Formula	Space group	Case	Method	Remark	Result
CdI2-type SiS₂	-	hole-type charge carriers	r²SCAN with spin–orbit coupling	-	Seebeck coefficient at 600 K (doping 1e+18 per cm³) 770 μV/K; Seebeck coefficient at 600 K (doping 1e+19 per cm³) 572 μV/K; Seebeck coefficient at 600 K (doping 1e+20 per cm³) 374 μV/K; Seebeck coefficient at 600 K (doping 1e+21 per cm³) 185 μV/K
SrCuScS₃	Cmcm, #63	electron transport	HSE06 with spin–orbit coupling	-	Seebeck coefficient at 600 K (doping 1e+18 per cm³) -544 μV/K; Seebeck coefficient at 600 K (doping 1e+19 per cm³) -348 μV/K; Seebeck coefficient at 600 K (doping 1e+20 per cm³) -165 μV/K; Seebeck coefficient at 600 K (doping 1e+21 per cm³) -53 μV/K
InTa₃O₉	P2₁/m, #11	electron transport	HSE06 with spin–orbit coupling	-	Seebeck coefficient at 600 K (doping 1e+18 per cm³) -600 μV/K; Seebeck coefficient at 600 K (doping 1e+19 per cm³) -403 μV/K; Seebeck coefficient at 600 K (doping 1e+20 per cm³) -217 μV/K; Seebeck coefficient at 600 K (doping 1e+21 per cm³) -90 μV/K
Ca2SnO4	Cmce	electrons	HSE06 with spin–orbit coupling	-	Seebeck coefficient at 600 K (doping 1e+18 per cm³) -471 μV/K; Seebeck coefficient at 600 K (doping 1e+19 per cm³) -276 μV/K; Seebeck coefficient at 600 K (doping 1e+20 per cm³) -109 μV/K
CaTa2O3(PO4)2	C2/c	holes	HSE06 with spin–orbit coupling	-	Seebeck coefficient at 600 K (doping 1e+18 per cm³) 728 μV/K; Seebeck coefficient at 600 K (doping 1e+19 per cm³) 530 μV/K; Seebeck coefficient at 600 K (doping 1e+20 per cm³) 333 μV/K; Seebeck coefficient at 600 K (doping 1e+21 per cm³) 149 μV/K
WS₂	P6̄m2, #187	electron transport	HSE06 with spin–orbit coupling	-	Seebeck coefficient at 600 K (doping 1e+18 per cm³) -692 μV/K; Seebeck coefficient at 600 K (doping 1e+19 per cm³) -494 μV/K; Seebeck coefficient at 600 K (doping 1e+20 per cm³) -301 μV/K; Seebeck coefficient at 600 K (doping 1e+21 per cm³) -128 μV/K
TlTbS2	R-3m	holes	r²SCAN with spin–orbit coupling	-	Seebeck coefficient at 600 K (doping 1e+18 per cm³) 465 μV/K; Seebeck coefficient at 600 K (doping 1e+19 per cm³) 271 μV/K; Seebeck coefficient at 600 K (doping 1e+20 per cm³) 108 μV/K
BiCdSe₂I	C2/m, #12	hole-type charge carriers	HSE06 with spin–orbit coupling	-	Seebeck coefficient at 600 K (doping 1e+18 per cm³) 726 μV/K; Seebeck coefficient at 600 K (doping 1e+19 per cm³) 528 μV/K; Seebeck coefficient at 600 K (doping 1e+20 per cm³) 336 μV/K; Seebeck coefficient at 600 K (doping 1e+21 per cm³) 164 μV/K
Zn₂GeSiN₄	I4̄2m, #121	electron transport	r²SCAN with spin–orbit coupling	-	Seebeck coefficient at 600 K (doping 1e+18 per cm³) -415 μV/K; Seebeck coefficient at 600 K (doping 1e+19 per cm³) -224 μV/K; Seebeck coefficient at 600 K (doping 1e+20 per cm³) -77 μV/K
Mg₂(BO₃)F	Pnma, #62	hole-type charge carriers	HSE06 with spin–orbit coupling	The holes are so heavy that they may hop rather than move in bands, which the calculation assumes	Seebeck coefficient at 600 K (doping 1e+18 per cm³) 849 μV/K; Seebeck coefficient at 600 K (doping 1e+19 per cm³) 650 μV/K; Seebeck coefficient at 600 K (doping 1e+20 per cm³) 452 μV/K; Seebeck coefficient at 600 K (doping 1e+21 per cm³) 250 μV/K
Cs₂GeF₆	Fm3̄m, #225	electron transport	r²SCAN with spin–orbit coupling	-	Seebeck coefficient at 600 K (doping 1e+18 per cm³) -518 μV/K; Seebeck coefficient at 600 K (doping 1e+19 per cm³) -322 μV/K; Seebeck coefficient at 600 K (doping 1e+20 per cm³) -142 μV/K
SrAl₂O₄	P6₃, #173	electron transport	HSE06 with spin–orbit coupling	-	Seebeck coefficient at 600 K (doping 1e+18 per cm³) -474 μV/K; Seebeck coefficient at 600 K (doping 1e+19 per cm³) -279 μV/K; Seebeck coefficient at 600 K (doping 1e+20 per cm³) -110 μV/K
CuHg2InS4	Pmn21	electrons	r²SCAN with spin–orbit coupling	The undoped crystal's own electrons and holes change the coefficient by 10 μV/K or more up to 10¹⁸ per cm³ at 300 K, up to 10¹⁹ at 600 K and up to 10¹⁹ at 900 K, and the second set's often at heavier doping and lower temperature too. Those values hang on the gap, and on giving electrons and holes the same relaxation time. r2SCAN usually makes a gap too narrow. HSE06 gives these bands a gap of 0.73 eV	Seebeck coefficient at 600 K (doping 1e+18 per cm³) -83 μV/K; Seebeck coefficient at 600 K (doping 1e+19 per cm³) -87 μV/K
Ba₃CaSb₂O₉	C2/c, #15	electron transport	r²SCAN with spin–orbit coupling	-	Seebeck coefficient at 600 K (doping 1e+18 per cm³) -485 μV/K; Seebeck coefficient at 600 K (doping 1e+19 per cm³) -290 μV/K; Seebeck coefficient at 600 K (doping 1e+20 per cm³) -119 μV/K
CuGaI₄	I4̄, #82	hole-type charge carriers	r²SCAN with spin–orbit coupling	-	Seebeck coefficient at 600 K (doping 1e+18 per cm³) 677 μV/K; Seebeck coefficient at 600 K (doping 1e+19 per cm³) 479 μV/K; Seebeck coefficient at 600 K (doping 1e+20 per cm³) 286 μV/K; Seebeck coefficient at 600 K (doping 1e+21 per cm³) 118 μV/K
β-GaAlO₃	-	electron transport	r²SCAN with spin–orbit coupling	-	Seebeck coefficient at 600 K (doping 1e+18 per cm³) -449 μV/K; Seebeck coefficient at 600 K (doping 1e+19 per cm³) -255 μV/K; Seebeck coefficient at 600 K (doping 1e+20 per cm³) -95 μV/K
InTeS	P2₁/c, #14	electron transport	HSE06 with spin–orbit coupling	-	Seebeck coefficient at 600 K (doping 1e+18 per cm³) -227 μV/K; Seebeck coefficient at 600 K (doping 1e+19 per cm³) -295 μV/K; Seebeck coefficient at 600 K (doping 1e+20 per cm³) -130 μV/K
zinc-blende AlAs	F-43m	holes	HSE06 with spin–orbit coupling	-	Seebeck coefficient at 600 K (doping 1e+18 per cm³) 606 μV/K; Seebeck coefficient at 600 K (doping 1e+19 per cm³) 409 μV/K; Seebeck coefficient at 600 K (doping 1e+20 per cm³) 225 μV/K; Seebeck coefficient at 600 K (doping 1e+21 per cm³) 94 μV/K
KScF₄	C2/m, #12	hole-type charge carriers	HSE06 with spin–orbit coupling	The holes are so heavy that they may hop rather than move in bands, which the calculation assumes	Seebeck coefficient at 600 K (doping 1e+18 per cm³) 858 μV/K; Seebeck coefficient at 600 K (doping 1e+19 per cm³) 660 μV/K; Seebeck coefficient at 600 K (doping 1e+20 per cm³) 461 μV/K; Seebeck coefficient at 600 K (doping 1e+21 per cm³) 262 μV/K
NaDySe₂	R3̄m, #166	electron transport	DFT-HSE06	-	Seebeck coefficient at 600 K (doping 1e+18 per cm³) -610 μV/K; Seebeck coefficient at 600 K (doping 1e+19 per cm³) -413 μV/K; Seebeck coefficient at 600 K (doping 1e+20 per cm³) -222 μV/K; Seebeck coefficient at 600 K (doping 1e+21 per cm³) -76 μV/K
Ca3P2	C2/m	holes	HSE06 with spin–orbit coupling	-	Seebeck coefficient at 600 K (doping 1e+18 per cm³) 674 μV/K; Seebeck coefficient at 600 K (doping 1e+19 per cm³) 476 μV/K; Seebeck coefficient at 600 K (doping 1e+20 per cm³) 279 μV/K; Seebeck coefficient at 600 K (doping 1e+21 per cm³) 94 μV/K
Zr₆O₁₁	Pmm2, #25	electron transport	HSE06 with spin–orbit coupling	-	Seebeck coefficient at 600 K (doping 1e+18 per cm³) -658 μV/K; Seebeck coefficient at 600 K (doping 1e+19 per cm³) -459 μV/K; Seebeck coefficient at 600 K (doping 1e+20 per cm³) -262 μV/K; Seebeck coefficient at 600 K (doping 1e+21 per cm³) -78 μV/K
Sr₅Ga₆O₁₄	P2₁/c, #14	hole-type charge carriers	r²SCAN with spin–orbit coupling	The holes are so heavy that they may hop rather than move in bands, which the calculation assumes	Seebeck coefficient at 600 K (doping 1e+18 per cm³) 777 μV/K; Seebeck coefficient at 600 K (doping 1e+19 per cm³) 578 μV/K; Seebeck coefficient at 600 K (doping 1e+20 per cm³) 380 μV/K; Seebeck coefficient at 600 K (doping 1e+21 per cm³) 178 μV/K
Ba₃Zn₂As₄	C2/m, #12	hole-type charge carriers	HSE06 with spin–orbit coupling	-	Seebeck coefficient at 600 K (doping 1e+18 per cm³) -6 μV/K; Seebeck coefficient at 600 K (doping 1e+19 per cm³) 1 μV/K; Seebeck coefficient at 600 K (doping 1e+20 per cm³) 60 μV/K; Seebeck coefficient at 600 K (doping 1e+21 per cm³) 17 μV/K
SrCaO2	I41/amd	holes	HSE06 with spin–orbit coupling	-	Seebeck coefficient at 600 K (doping 1e+18 per cm³) 829 μV/K; Seebeck coefficient at 600 K (doping 1e+19 per cm³) 631 μV/K; Seebeck coefficient at 600 K (doping 1e+20 per cm³) 434 μV/K; Seebeck coefficient at 600 K (doping 1e+21 per cm³) 247 μV/K
Rh2UO6	P42/mnm	electrons	r²SCAN with spin–orbit coupling	The undoped crystal's own electrons and holes change the coefficient by 10 μV/K or more up to 10¹⁸ per cm³ at 300 K, up to 10²⁰ at 600 K and up to 10²¹ at 900 K, and the second set's often at heavier doping and lower temperature too. Those values, of which some even have their sign reversed, hang on the gap, and on giving electrons and holes the same relaxation time. r2SCAN usually makes a gap too narrow. HSE06 gives these bands a gap of 1.95 eV; The electrons are so heavy that they may hop rather than move in bands, which the calculation assumes	Seebeck coefficient at 600 K (doping 1e+18 per cm³) 452 μV/K; Seebeck coefficient at 600 K (doping 1e+19 per cm³) 426 μV/K; Seebeck coefficient at 600 K (doping 1e+20 per cm³) -115 μV/K; Seebeck coefficient at 600 K (doping 1e+21 per cm³) -225 μV/K
Ga₂P₃O₉F₃	P6₃/m, #176	electron transport	HSE06 with spin–orbit coupling	-	Seebeck coefficient at 600 K (doping 1e+18 per cm³) -504 μV/K; Seebeck coefficient at 600 K (doping 1e+19 per cm³) -308 μV/K; Seebeck coefficient at 600 K (doping 1e+20 per cm³) -132 μV/K
LiSr2NH2	Pnma	holes	r²SCAN with spin–orbit coupling	The holes are so heavy that they may hop rather than move in bands, which the calculation assumes	Seebeck coefficient at 600 K (doping 1e+18 per cm³) 865 μV/K; Seebeck coefficient at 600 K (doping 1e+19 per cm³) 666 μV/K; Seebeck coefficient at 600 K (doping 1e+20 per cm³) 468 μV/K; Seebeck coefficient at 600 K (doping 1e+21 per cm³) 267 μV/K
pyrite-type RuS₂	-	hole-type charge carriers	HSE06 with spin–orbit coupling	-	Seebeck coefficient at 600 K (doping 1e+18 per cm³) 875 μV/K; Seebeck coefficient at 600 K (doping 1e+19 per cm³) 677 μV/K; Seebeck coefficient at 600 K (doping 1e+20 per cm³) 478 μV/K; Seebeck coefficient at 600 K (doping 1e+21 per cm³) 281 μV/K
AgHgVO4	C2	electrons	HSE06 with spin–orbit coupling	-	Seebeck coefficient at 600 K (doping 1e+18 per cm³) -634 μV/K; Seebeck coefficient at 600 K (doping 1e+19 per cm³) -437 μV/K; Seebeck coefficient at 600 K (doping 1e+20 per cm³) -246 μV/K; Seebeck coefficient at 600 K (doping 1e+21 per cm³) -99 μV/K
GaAl7O12	R-3	electrons	r²SCAN with spin–orbit coupling	-	Seebeck coefficient at 600 K (doping 1e+18 per cm³) -473 μV/K; Seebeck coefficient at 600 K (doping 1e+19 per cm³) -278 μV/K; Seebeck coefficient at 600 K (doping 1e+20 per cm³) -110 μV/K
Bi₂P₄O₁₃	C2/c, #15	electron transport	HSE06 with spin–orbit coupling	-	Seebeck coefficient at 600 K (doping 1e+18 per cm³) -716 μV/K; Seebeck coefficient at 600 K (doping 1e+19 per cm³) -518 μV/K; Seebeck coefficient at 600 K (doping 1e+20 per cm³) -319 μV/K; Seebeck coefficient at 600 K (doping 1e+21 per cm³) -121 μV/K